DFT results

compound, symmetry, case, functional, remark, substitution energy [eV]
SrPtAs, I41md, "Y replacing Sr (Y_Sr), on 1 of 10 sublattice sites", r²SCAN, -, -0.5
Cu3Sn2Bi, P63/mmc, "Sb replacing Sn (Sb_Sn), on 1 of 12 sublattice sites", r²SCAN+SOC, -, 0.0
BaCaMg, C2/m, "Na replacing Ca (Na_Ca), on 1 of 12 sublattice sites", HSE, -, 0.1
M'-yttrium orthotantalate, -, "Ir replacing Ta (Ir_Ta), on 1 of 4 sublattice sites", MACE-MPA-0+D3(BJ) (machine-learned potential), -, 9.1
Al8C3N4, R-3m, "Si replacing C (Si_C) (6-fold site), on 1 of 9 sublattice sites", HSE, -, 3.2
Ga8PAs7, Cm, "Zn substituting for Ga (site 2 of 8), 1 in 16", r²SCAN+rVV10, doubtful: it includes the strain energy of another functional's geometry, 0.8
bixbyite diindium trioxide, -, "Ni replacing In (Ni_In) (site 1 of 2), on 1 of 16 sublattice sites", r²SCAN+rVV10, -, 3.3
Y5Ru2Ga, Fmmm, "Al substituting for Ga, 1 in 4", HSE, -, 0.5
Rb2TeO2F4, I4/m, "Cs replacing Rb (Cs_Rb), on 1 of 8 sublattice sites", r²SCAN+D3(BJ)-ATM, -, 0.0
LuAlO3, Imma, "Pb substituting for Al, 1 in 8", HSE, doubtful: it includes the strain energy of another functional's geometry, 10.1
rock-salt tantalum(IV) carbide, -, "Ir replacing Ta (Ir_Ta), on 1 of 16 sublattice sites", vdW-DF3-opt1, -, 4.5
Sc12ZrIn3, P4/mmm, "Ga replacing In (Ga_In) (site 2 of 2), on 1 of 6 sublattice sites", GGA-PBEsol, -, 0.0
MgIr2Sn2, P2/c, "Sb replacing Sn (Sb_Sn) (4-fold site), on 1 of 12 sublattice sites", rMS-RPBEl, doubtful: it includes the strain energy of another functional's geometry, 0.1
1T-silicon ditelluride, -, "I replacing Te (I_Te), on 1 of 36 sublattice sites", PBEsol+D3(BJ), doubtful: it includes the strain energy of another functional's geometry, -0.7
Zr3O, R-3c, "Se substituting for O, 1 in 8", r²SCAN, -, 4.9
SnGe11, Pm, "Al replacing Ge (Al_Ge) (site 1 of 11), on 1 of 44 sublattice sites", HSE, doubtful: it includes the strain energy of another functional's geometry, 0.3